First-principles data

| crystal | symmetry | case | theory | remark | result | measured |
|---|---|---|---|---|---|---|
| NaNCO | R3m | substitutional phosphorus impurity at the nitrogen site (PN), 1 in 8 | DFT (PBEsol) | - | substitution energy 2.26 eV | - |
| delafossite LaCuO2 | R-3m | Li substituting for Cu, 1 in 8 | GAM | doubtful: it includes the strain energy of another functional's geometry | substitution energy -1.58 eV | - |
| (110)-oriented PdRhFe surface | P4/nmm | 7.6 Å film | DFT (PBEsol) | - | density of states within about 0.2 eV of the Fermi level 1.260 states/eV per atom; spin polarisation near the Fermi level -8.33 %; largest spin moment on one atom 3.107 μB | - |
| Pb3TeSeBr2 | P-1 | - | DFT (PBEsol) | - | energy of mixing from Pb3Te2Br2 and Pb3Se2Br2 in the C2/m structure 8.181 meV/atom | - |
| BiZn3Pd12 | P4/mmm | substitutional aluminum impurity at the zinc site (AlZn) (site 2 of 2), 1 in 6 | AM05 | doubtful: it includes the strain energy of another functional's geometry | substitution energy -1.29 eV | - |
| Mo9Nb2Ta | Immm | - | HSE06 hybrid DFT | - | computed band gap 0.00 eV | - |
| Al6CuNi3 | P3m1 | substitutional zinc impurity at the copper site (ZnCu), 1 in 4 | r2SCAN meta-GGA | - | density of states within about 0.4 eV of the Fermi level 0.207 states/eV per atom | - |
| Rh2La2MgLiSi4 | C222 | - | HSE03 | - | computed band gap 0.00 eV | - |
| GaMg3Ca2 | R-3m | - | DFT-LDA | - | energy of formation -0.23 eV/atom | - |
| Pd2V3 | I4/mmm | substitutional tantalum impurity at the vanadium site (Ta_{V}) (13-fold site), 1 in 15 | r2SCAN meta-GGA | - | substitution energy -0.02 eV | - |
| PdAu3In3Sn3 | P3m1 | neutral In vacancy (next to 1 Au, 3 Pd and 6 Sn), 30-atom cell, from the pure elements | DFT (PBEsol) | - | defect formation energy 1.37 eV | - |
| PtZrSSe3 | Pm | - | r2SCAN+D3(BJ) | doubtful | mean electron mass 0.47 m_e | - |
| Mo3S2Se3Te | Cm | sheet, 2 layers | HSE06+D3(BJ) | doubtful | ionization energy 4.54 eV | - |
| MoNb3As6 | Cm | - | HSE06 hybrid DFT | - | density of states within about 0.4 eV of the Fermi level 0.328 states/eV per atom | - |
| (11-20)-oriented Rh2Ru surface | P-3m1 | 5.3 Å film | r2SCAN meta-GGA | - | mean distance to the nearest neighbour 2.535 Å; distance between the film's outermost nuclei 3.796 Å; shortest distance between two atoms 2.531 Å | - |
| AgF | P6_3/mmc | - | HSE06 hybrid DFT | doubtful: it relaxed to a cell whose proportions differ from the given one's by over 8% | computed band gap 1.57 eV | AgF (phase not stated): band gap 2.8 eV (single crystal, indirect) |